First-principles data

| compound | case | theory | remark | result |
|---|---|---|---|---|
| tmeda adsorbed on Si-terminated CoSi2(111) precovered with 2.7 Co per nm² | 1.12 nm² cell, tmeda: tetramethylethylenediamine | r2SCAN+rVV10//rev-vdW-DF2 | the same calculation in rev-vdW-DF2 missed its lab check on clean surfaces; may include the slab's own magnetism | surface binding energy of the adsorbate, Eb (negative if bound) -2.32 eV; adsorption energy penalty vs. the clean surface (positive = weaker binding) -0.45 eV |
| isolated Ag⁰–Au⁰ atom pair | lowest state found, referenced to the free atoms | scalar-relativistic Hartree-Fock | not checked against measurements | V(r = 1.5 Å) 37.35 eV; V(r = 1.6 Å) 24.37 eV; V(r = 1.8 Å) 9.657 eV; V(r = 2 Å) 3.220 eV; V(r = 2.2 Å) 0.521 eV; V(r = 2.4 Å) -0.501 eV |
| WSi2 film grown by thermal ALD from sequential WCl5 and Si3H8 exposures, in that order, on Si-terminated tetragonal-phase WSi2(112) | doses: 10 Pa for 2 s then 100 Pa for 10 s, with 5 s purges | a mean-field microkinetic model on rev-vdW-DF2 (worse than guessing on published processes) | this model missed its lab check; some by-products' volatility is assumed; saturation is unsure, as dense layers rebuild the surface; by-products leave only because the model's crowding weakens their binding; self-limited growth; the amount may depend on the film's assumed reach | net growth per cycle (GPC) of Si at 300 °C 4.4 atoms/nm²; net growth per cycle (GPC) of W at 300 °C 2.2 atoms/nm²; net growth per cycle (GPC) of Si at 400 °C 15 atoms/nm²; net growth per cycle (GPC) of W at 400 °C 7.7 atoms/nm² |
| 16-formula-unit anatase TiO2 cell containing 1 Ca_Ti and 2 F_O | stress-free P-4m2 cell, most stable atomic arrangement found | DD-PBE0 on r2SCAN+rVV10 geometries | not checked against measurements | calculated band gap Eg 3.68 eV |
| (111) face of iridium with one fluorine atom incorporated substitutionally in its first atomic layer | relaxed F position: off-site | RPBE on rescaled rev-vdW-DF2 geometries | the same calculation in rev-vdW-DF2 missed its lab check on pure metals | substitutional formation energy E_f (μ_F from gaseous HF minus 1/2 H2, μ_Ir from bulk solid Ir) 1.80 eV; ΔE_seg (this site minus the equivalent site at 4.4 Å depth) -3.03 eV |
| gaseous Te(iPr)⁺ | triplet, cation of: isopropyltellurium | r2SCAN-D4//ωB97X-D3(BJ) | the singlet is spin-contaminated, so the true gap is probably about twice this | Eel(S = 0) − Eel(S = 1) 0.34 eV |
| amorphous Rh2Si | melt-quenched | r2SCAN on PBEsol geometries | a learned potential made the glass | approximate relative weight of Rh states in the projected DOS at EF 97 %; approximate relative weight of Si states in the projected DOS at EF 3 % |
| amorphous In-Ga-Zn oxide (In:Ga:Zn = 2:1:3) | O atom (bonded to 2 In, 1 Ga and 1 Zn; 2.99 Å from the defect) at an O vacancy holding one H (charge +1; as H on metal; the missing O was bonded to 1 In, 2 Ga and 1 Zn; nearest metals Ga at 1.8 Å, Zn at 2.0 Å, Ga at 2.3 Å, In at 2.6 Å and In at 3.3 Å) | HSE06 on r2SCAN geometries | such values missed their lab check; a learned potential made the glass | ¹⁷O quadrupolar coupling constant C_Q 2.66 MHz |
| gas-phase reaction TaCl4(StBu) → TaCl4 + StBu | - | ωB97M(2)//PBE0-D3(BJ) | not checked against measurements | DH_298 (bond dissociation enthalpy) 267.6 kJ mol⁻¹ |
| gaseous MnCl(CO)4 | name: tetracarbonylchloromanganese | ωB97M-V//ωB97X-D3(BJ) | - | Mn 3d component of the MO emptied upon vertical ionization 68 %; Cl 3p component of the MO emptied upon vertical ionization 16 %; O 2p component of the MO emptied upon vertical ionization 8 %; C 2p component of the MO emptied upon vertical ionization 6 %; RMS radius of the orbital vacated by vertical ionization 1.6 angstrom |
| bare Ru(0001) | tetrakis(dimethylamido)hafnium adsorbed on a full inhibitor layer of ethanol (bound by EtOH → C2H5O* + ½ H2; 5.7 per nm²), 1.57 nm² cell, gas at 10 Pa | transition-state theory on rev-vdW-DF2//r2SCAN+rVV10 | not checked against measurements; with estimated vibrations | log₁₀ of the equilibrium fractional surface coverage of the undissociated molecule at 250 °C, reactions excluded -10.9 |
| Si(001)-(2×1) with no spectator adsorbates around the reaction site | reaction C(CH3)3* → H* + CH2C(CH3)2(g) (β-hydride elimination; the group's β H atom goes to a surface Si atom that is two bonds from its site) at the two atoms of one dimer (Si-C(CH3)3 and Si-H), lateral cell area of 2.36 nm² | transition-state theory on RPBE//r2SCAN+rVV10 | not checked against measurements; a state with two lone dangling bonds may have a lower, spin-polarized form | log10 of k in 1/s for the activated step at a temperature of 400 °C 0.2; log10 of k in 1/s for the activated step at a temperature of 600 °C 3.2; log10 of k in 1/s for the activated step at a temperature of 800 °C 5.1; log10 of k in 1/s for the activated step at a temperature of 1000 °C 6.5 |
| amorphous Si3N4 slab with NH2 and NH densities of 4.3 and 4.3 nm⁻² bearing the N-MoF5* species left when MoF6 reacts with N-H* and gives off HF | reaction MoF5* + H2 → MoHF4* + HF, slab cell with a surface area of 1.16 nm² | HSE06-D3(BJ)//r2SCAN+rVV10 | not checked against measurements; its edge-sharing tetrahedra may be unusually reactive; one patch of a glass that a learned potential made; the precursor's own reaction is doubtful; the slab has a lower form | reaction energy to the adsorbed products, relative to the separated reactants 0.41 eV; E(separated products) − E(separated reactants) 1.07 eV; energy of the separated products relative to the separated reactants, with surface annealing 0.54 eV; gaseous product desorption energy 0.66 eV |
| polar orthorhombic (Pca21) ZrO2 with Te on 6.25% of the cation sites | fully relaxed at zero stress, one Zr30Te2O64 special quasirandom structure, uniform switching path that exchanges the polar and spacer layers | DFT (LDA) | not checked against measurements | energy difference between the reversed and initial states at fixed dopant positions 0.0 meV per formula unit; spontaneous polarisation along c, taken as half the switched charge 52.2 μC cm⁻² |
| gas-phase dissociative ionization e⁻ + SiCl2(OMe) → SiCl2 + OCH3⁺ (rearranged) + 2 e⁻ | - | ωB97M-V//ωB97X-D3(BJ) | not checked against measurements | minimum energy thermochemically required for the reaction at 0 K 10.02 eV |
| equilibrium in water between reactants [WO3(OH)]⁻ + C4H6O6 and products [WO2(C4H4O6)(OH)]⁻ + H2O | ligand, in any protonation state: L-tartrate | ωB97M-V/SMD//B3LYP-D4 with 12 explicit outer waters | not checked against measurements, and ωB97M-V/SMD's mean absolute error on binding constants is 1.8 log units | log K at 25 °C 8.0; ΔG°_rxn(25 °C) -45.9 kJ mol⁻¹ |